When neutral $\mathrm{Ge_{Si}}$ in GeSi$_2$O$_6$ (space group C2, #5) (pure-element reservoirs, 36-atom supercell) is calculated with MACE-MPA-0 (machine-learned potential), the formation energy is 3.59 eV.
We ran r2SCAN meta-GGA on neutral $\mathrm{v_{Na}}$ in NaZnAs (space group P4/nmm, #129) (pure-element reservoirs, 24-atom supercell) (remark: doubtful) and found that its formation energy is 1.53 eV.
When neutral $\mathrm{v_{C}}$ (site 2 of 2) in Nb$_4$C$_3$N (space group Fmm2, #42) (pure-element reservoirs, 24-atom supercell) is calculated with SCAN (remark: doubtful: it includes the strain energy of another functional's geometry), the formation energy is 1.04 eV.
When neutral $\mathrm{Cu_{i}}$ in Sn$_3$C$_2$Ge (space group P3m1, #156) (pure-element reservoirs, 24-atom supercell) is calculated with DFT (PBEsol) (remark: doubtful: it includes the strain energy of another functional's geometry), the formation energy is 0.97 eV.
We ran DFT-LDA on a neutral In-on-P antisite (site 2 of 2) in In3P2As (space group P3m1) (24-atom cell, from the pure elements) (remark: doubtful: it includes the strain energy of another functional's geometry) and found that its formation energy is 1.75 eV.
When neutral $\mathrm{v_{Si}}$ in TaSiC$_2$ (space group P6$_3$mc, #186) (pure-element reservoirs, 32-atom supercell) is calculated with DFT (PBEsol), the formation energy is 4.32 eV.
When neutral $\mathrm{v_{Se}}$ (site 2 of 3) in W$_2$Mo$_2$Se$_3$Te$_5$ (space group P3m1, #156) (pure-element reservoirs, 36-atom supercell) is calculated with PET-OMat-S (machine-learned potential) (remark: doubtful: it includes the strain energy of another functional's geometry), the formation energy is 3.40 eV.
When neutral $\mathrm{v_{Na}}$ in NaCdSb (space group Pnma, #62) (pure-element reservoirs, 24-atom supercell) is calculated with vdW-DF-C09 (remark: doubtful: it includes the strain energy of another functional's geometry), the formation energy is 1.63 eV.